crystal	case	functional	remark	result
amorphous HfO2 with 6.7 OH per nm²	H2O adsorbed on a full inhibitor layer of trichloro(propyl)silane (bound by Si(nPr)Cl3 + H* → SiC3H7Cl2* + HCl; 2.5 per nm²), 1.19 nm² cell	transition-state theory on rev-vdW-DF2//r2SCAN+rVV10	r2SCAN+rVV10 missed its lab check on layers' densities and losses; one patch of a glass that a learned potential made	Arrhenius activation energy of molecular desorption (250 °C) 0.52 eV; log10 of the rate constant of molecular desorption in s⁻¹ (150 °C) 9.7; log10 of the rate constant of molecular desorption in s⁻¹ (250 °C) 10.9; log10 of the rate constant of molecular desorption in s⁻¹ (350 °C) 11.7; log10 of the rate constant of molecular desorption in s⁻¹ (450 °C) 12.2
W(110) (clean surface)	acetylacetone (enol) adsorbed, cell footprint 1.13 nm²	transition-state theory on rev-vdW-DF2//r2SCAN+rVV10	this method missed its lab check on desorption	Arrhenius activation energy of molecular desorption (250 °C) 2.63 eV; log10 of the rate constant of molecular desorption in s⁻¹ (150 °C) -10.7; log10 of the rate constant of molecular desorption in s⁻¹ (250 °C) -4.7; log10 of the rate constant of molecular desorption in s⁻¹ (350 °C) -0.6; log10 of the rate constant of molecular desorption in s⁻¹ (450 °C) 2.3
amorphous Si3N4 with 4.3 NH2 and 4.3 NH per nm²	Si2Cl6 adsorbed, 1.16 nm² cell	transition-state theory on r2SCAN+rVV10	not checked against measurements; includes a surface proton's move; one patch of a glass that a learned potential made; the slab has a lower form	Arrhenius activation energy of molecular desorption (250 °C) 1.14 eV; log10 of the prefactor of molecular desorption in s⁻¹ (250 °C) 19.1; log10 of the rate constant of molecular desorption in s⁻¹ (150 °C) 5.5; log10 of the rate constant of molecular desorption in s⁻¹ (250 °C) 8.1; log10 of the rate constant of molecular desorption in s⁻¹ (350 °C) 9.9; log10 of the rate constant of molecular desorption in s⁻¹ (450 °C) 11.1
Ru(0001) (clean surface)	isopropoxodimethylaluminium adsorbed on a full inhibitor layer of bis(dimethylamino)dimethylsilane (bound by SiMe2(NMe2)2 → SiC6H17N2* + ½ H2; 1.9 per nm²), cell footprint 1.57 nm²	transition-state theory on rev-vdW-DF2//r2SCAN+rVV10	not checked against measurements; with estimated vibrations	Arrhenius activation energy of molecular desorption (250 °C) 1.03 eV; log10 of the rate constant of molecular desorption in s⁻¹ (150 °C) 7.3; log10 of the rate constant of molecular desorption in s⁻¹ (250 °C) 9.7; log10 of the rate constant of molecular desorption in s⁻¹ (350 °C) 11.2